First-principles data

| formula | symmetry | case | theory | remark | result |
|---|---|---|---|---|---|
| diamond cubic elemental silicon | Fd-3m | In–vacancy pair, charge -2, spin 1/2, about C2h symmetry, nucleus: Si with 3 Si at 2.34 to 2.38 Å and 1 In at 2.81 Å, 3.76 Å from the atom with the most spin, mean of 2 alike | PBEsol on HSE06 geometries | - | net spin on the atom (in its Voronoi cell) 0.034 electrons |
| baddeleyite-type hafnium dioxide | - | Fe interstitial defect, charge +3, spin 3/2, about Ci symmetry, nucleus: Hf with 7 O at 2.04 to 2.29 Å, 3.8 Å from the atom with the most spin, mean of 2 alike | DD-PBE0 on HSE06 geometries | - | net spin on the atom (in its Voronoi cell) 0.002 electrons |
| beta-carborundum | - | Si vacancy neighboring an O substitutional on C, 3C polytype, charge 0, spin 1, about C3v symmetry, nucleus: Si with 4 C at 1.83 to 1.91 Å, 1.83 Å from the atom with the most spin, mean of 3 alike | r²SCAN on HSE06 geometries | - | net spin on the atom (in its Voronoi cell) 0.001 electrons |
| β-Si3N4 | P63/m | Ge on N's site, charge 0, spin 1/2, on the N site with 3 Si at a mean 1.73 Å, about C3h symmetry, nucleus: Si with 3 N at 1.71 to 1.73 Å and 1 Ge at 2.14 Å, 2.14 Å from the atom with the most spin, mean of 3 alike | r²SCAN on HSE06 geometries | this charge is never the stable one | net spin on the atom (in its Voronoi cell) 0.027 electrons |
| zinc-blende SiGe | F-43m | vacancy of Ge next to a vacancy of Si, an ordered alloy, charge -1, spin 1/2, about C1 symmetry, nucleus: Si with 4 Ge at 2.39 to 2.43 Å, 5.88 Å from the atom with the most spin | PBEsol on HSE06 geometries | the ground state is unsure; sensitive to the k-mesh | net spin on the atom (in its Voronoi cell) 0.045 electrons |
| low quartz (silicon dioxide) | - | Cu substitutional on Si, charge +1, spin 2, about C2 symmetry, nucleus: Si with 4 O at 1.59 to 1.69 Å, 3.36 Å from the atom with the most spin, mean of 2 alike | hybrid DFT (HSE06) | a lower, rearranged state exists | net spin on the atom (in its Voronoi cell) -0.009 electrons; net s spin on the atom (in its PAW sphere) -0.004 electrons; net p spin on the atom (in its PAW sphere) -0.010 electrons; net d spin on the atom (in its PAW sphere) -0.001 electrons |
| ordered Hf₀.₅Zr₀.₅O₂ | Pc | La substitutional on Hf, polar orthorhombic phase, Hf and Zr in alternate (001) planes, charge 0, spin 1/2, about C1 symmetry, nucleus: Hf with 7 O at 2.02 to 2.23 Å, 2.2 Å from the atom with the most spin | PBEsol on HSE06 geometries | a lower, rearranged state exists; the defect's images may have set the spin's place | net spin on the atom (in its Voronoi cell) -0.011 electrons |
| monoclinic zirconium oxide | P2₁/c | O vacancy neighboring a C substitutional on O, charge -1, spin 1/2, on the O site with 4 Zr at a mean 2.21 Å and the O site with 3 Zr at a mean 2.09 Å, about C1 symmetry, nucleus: Zr with 6 O at 2.04 to 2.28 Å, with the most spin | PBEsol on HSE06 geometries | - | net spin on the atom (in its Voronoi cell) 0.303 electrons |
| carbon | Fd-3m | substitutional F impurity, charge 0, spin 3/2, about C3v symmetry, nucleus: C with 4 C at 1.54 to 1.55 Å, 2.52 Å from the atom with the most spin, mean of 3 alike | r²SCAN on HSE06 geometries | a state with opposed spins is lower; not HSE06's ground state | net spin on the atom (in its Voronoi cell) 0.022 electrons |
| zinc blende gallium(III) arsenide | F-43m | H interstitial defect neighboring the Ga vacancy, charge -1, spin 1/2, about Cs symmetry, nucleus: Ga with 4 As at 2.43 to 2.48 Å, 2.43 Å from the atom with the most spin, mean of 2 alike | DD-PBE0 on HSE06 geometries | probably depends on the cell's size | net spin on the atom (in its Voronoi cell) 0.008 electrons |
| sinoite (disilicon dinitride oxide) | - | Si vacancy neighboring a F substitutional on O, charge -1, spin 1, about C1 symmetry, nucleus: F with 1 Si at 1.58 Å, part of the defect, 3.01 Å from the atom with the most spin | hybrid DFT (HSE06) | - | net spin on the atom (in its Voronoi cell) 0.001 electrons; net p spin on the atom (in its PAW sphere) 0.001 electrons |
| zinc blende gallium(III) phosphide | - | P vacancy, charge -2, spin 1/2, about C2 symmetry, nucleus: Ga with 3 P at 2.39 to 2.58 Å and 1 Ga at 2.73 Å, 3.25 Å from the atom with the most spin, mean of 2 alike | PBEsol on HSE06 geometries | this charge is never the stable one | net spin on the atom (in its Voronoi cell) 0.062 electrons |
| hexagonal lanthanum(III) oxide | P-3m1 | oxygen–lanthanum divacancy, charge -2, spin 1/2, on the O site with 4 La at a mean 2.39 Å, about Cs symmetry, nucleus: La with 7 O at 2.37 to 2.73 Å, 6.17 Å from the atom with the most spin | DD-PBE0 on HSE06 geometries | - | net spin on the atom (in its Voronoi cell) 0.017 electrons |
| HfSiO4 | I41/amd | vacancy of Si, charge +1, spin 3/2, about Cs symmetry, nucleus: Hf with 8 O at 2.11 to 2.22 Å, 4.63 Å from the atom with the most spin | DD-PBE0 on HSE06 geometries | this charge is never the stable one; a lower, rearranged state exists; the state is in doubt; the ground state is unsure | net spin on the atom (in its Voronoi cell) -0.013 electrons |